Calculated properties

With r2SCAN, we obtain for Ca₂Mg(BO₃)₂ in C2/m (300 K) a 50% quantile of the κL-weighted phonon frequency distribution for a 100 nm grain size of 118 cm^-1 and a 90% quantile of the κL-weighted phonon frequency distribution for a 100 nm grain size of 330 cm^-1.
Calculations on the Zr 3d5/2 core level of ZrSnO₃ in R3̄ with HSE06 yield a binding energy EB (E_VBM = 0) of 179.74 eV.
Calculations on MgCd₂S₃ in Imm2 with r2SCAN yield a k²_max (thickness-shear mode) of 4.6 %, a maximum e31,f of 0.34 C m⁻² and a maximum harvesting FOM (e31,f)²/(ε_0ε_r) of 1.6 GPa.
Calculations on holes in LuOI in P4/nmm with r2SCAN + SOC yield a peak τ-scaled power factor σS²/τ at room temperature of 46 ×10¹⁰ W/(m K² s), a peak τ-scaled power factor σS²/τ at 600 K of 91 ×10¹⁰ W/(m K² s) and a peak τ-scaled power factor σS²/τ at 900 K of 120 ×10¹⁰ W/(m K² s).